Sc2Rh3Sn2 [Cm, No. 8] by PBEsol -> density of states within about 0.4 eV of the Fermi energy 0.437 states/eV per atom
Rh5Pt [P-62m, No. 189], neutral V_Pt center, 36-atom supercell by HSE06 -> density of states within about 0.4 eV of the Fermi energy 1.243 states/eV per atom
HfFe6Ge4Si2 [P6/mmm, No. 191], Zn_Fe center, substituted fraction x = 1/18 by r2SCAN (remark: doubtful: this method may have relaxed the cell to another structure than the given one) -> density of states within about 0.4 eV of the Fermi energy 0.462 states/eV per atom, spin polarisation near the Fermi level 2.59 %, total spin magnetic moment of the cell 2.499 Bohr magnetons, largest on-site spin moment 2.401 Bohr magnetons
In2SnGeGa2Te6 [Amm2, No. 38] by LDA -> density of states within about 0.4 eV of the Fermi energy 0.427 states/eV per atom
Sc4SbS3 [P6_3/mmc, No. 194], Pb_Sb center, substituted fraction x = 1/6 by r2SCAN+rVV10 -> density of states within about 0.4 eV of the Fermi energy 0.508 states/eV per atom
SrPdAg4 [P-6m2, No. 187] by PBEsol -> density of states within about 0.4 eV of the Fermi energy 0.291 states/eV per atom
Mo3Al2C [P4_132, No. 213], Cr_Mo center, substituted fraction x = 1/12 by OFR2 -> density of states within about 0.4 eV of the Fermi energy 0.626 states/eV per atom, spin polarisation near the Fermi level 6.31 %, total spin magnetic moment of the cell 2.056 Bohr magnetons, largest on-site spin moment 1.945 Bohr magnetons
Mg14AlSn [P312] by HSEsol -> density of states within about 0.4 eV of the Fermi energy 0.389 states/eV per atom
Nb2Pd9Sb [P4/mmm, No. 123] by LDA -> density of states within about 0.4 eV of the Fermi energy 0.730 states/eV per atom
La2MnRh4Ge3 [P-4m2, No. 115], neutral Mn_La center, 30-atom supercell by r2SCAN+rVV10 (remark: not the ground state) -> density of states within about 0.4 eV of the Fermi energy 0.527 states/eV per atom, spin polarisation near the Fermi level -5.99 %, total spin magnetic moment of the cell 16.81 Bohr magnetons, largest on-site spin moment 4.576 Bohr magnetons
ZrTiPd2Cu2Al2 [P-4m2], neutral Ti-on-Zr antisite, 32-atom cell by PBEsol -> density of states within about 0.4 eV of the Fermi energy 0.474 states/eV per atom
Hf5Fe2Au [I4/mcm, No. 140], Zr_Hf center (14-fold site), substituted fraction x = 1/20 by GAM -> density of states within about 0.4 eV of the Fermi energy 0.941 states/eV per atom
ZrFe2OsB2 [Cmmm, No. 65] by PBEsol -> density of states within about 0.4 eV of the Fermi energy 0.749 states/eV per atom, spin polarisation near the Fermi level -32.08 %, highest Γ-point phonon frequency of the simulation cell 677.3 cm^-1, largest on-site spin moment 1.111 Bohr magnetons
Co4Ag5Cu3 [P3m1, No. 156], Fe_Co center (next to 9 Co and 3 Cu), 8.33% Fe-doped by r2SCAN -> density of states within about 0.4 eV of the Fermi energy 0.550 states/eV per atom, spin polarisation near the Fermi level -51.61 %, total spin magnetic moment of the cell 23.24 Bohr magnetons, largest on-site spin moment 3.017 Bohr magnetons
La2Zn4InGa [Pmm2] by BEEF-vdW -> density of states within about 0.4 eV of the Fermi energy 0.494 states/eV per atom
CoPd3Se6 [R-3, No. 148] by PBEsol -> density of states within about 0.4 eV of the Fermi energy 0.558 states/eV per atom
AgAu3GeSb3 [Pm-3m] by PBEsol -> density of states within about 0.4 eV of the Fermi energy 0.461 states/eV per atom
ZrPS [C2/m, No. 12], Se_S center, substituted fraction x = 1/10 by rMS-RPBEl -> density of states within about 0.4 eV of the Fermi energy 0.176 states/eV per atom
Zr10FeSb5 [C2, No. 5], neutral V_Sb center (next to 2 Fe and 8 Zr), 32-atom supercell by r2SCAN -> density of states within about 0.4 eV of the Fermi energy 0.864 states/eV per atom, spin polarisation near the Fermi level 1.97 %, largest on-site spin moment 2.709 Bohr magnetons
Ga2Al2N3As [P1, No. 1], neutral Al_As center (next to 1 Al and 3 Ga), 32-atom supercell by PBEsol -> density of states within about 0.4 eV of the Fermi energy 0.111 states/eV per atom
W2RhAl5 [P4/mmm] by r2SCAN -> density of states within about 0.4 eV of the Fermi energy 0.547 states/eV per atom
CaIrGaSn [Cmc21] by HSE06 -> density of states within about 0.4 eV of the Fermi energy 0.359 states/eV per atom
auricupride (AuCu3), Mg_Cu center, substituted fraction x = 1/24 by PBEsol (remark: doubtful) -> density of states within about 0.4 eV of the Fermi energy 0.303 states/eV per atom
Be3Nb [R-3m] by r2SCAN-L -> density of states within about 0.4 eV of the Fermi energy 0.306 states/eV per atom
BaCuZnAl [R3m, No. 160], Ge_Al center, substituted fraction x = 1/8 by r2SCAN+SOC -> density of states within about 0.4 eV of the Fermi energy 0.517 states/eV per atom
Mo2Cr3Fe [R-3m, No. 166], neutral Cr_Fe center, 24-atom supercell by PBEsol -> density of states within about 0.4 eV of the Fermi energy 1.348 states/eV per atom
Sc6Ru5Sn [C2/m], La substituting for Sc (9-fold site), 1 in 12 by PBEsol -> density of states within about 0.4 eV of the Fermi energy 0.456 states/eV per atom
Ba2Au4Ga3Sb [C222], La substituting for Ba, 1 in 6 by HSE12s -> density of states within about 0.4 eV of the Fermi energy 0.436 states/eV per atom
Y2Pt3AlSi4 [P-4m2, No. 115], Lu_Y center, substituted fraction x = 1/8 by r2SCAN+SOC -> density of states within about 0.4 eV of the Fermi energy 0.259 states/eV per atom
CaZnGe [P31m], neutral Ca-on-Ge antisite (3-fold site), 27-atom cell by HSE06 -> density of states within about 0.4 eV of the Fermi energy 0.206 states/eV per atom
ZrTi2MoN2 [P2/m, No. 10] by r2SCAN -> density of states within about 0.4 eV of the Fermi energy 0.467 states/eV per atom
Zr8C3N4 [C2/m, No. 12] by r2SCAN+SOC -> density of states within about 0.4 eV of the Fermi energy 0.250 states/eV per atom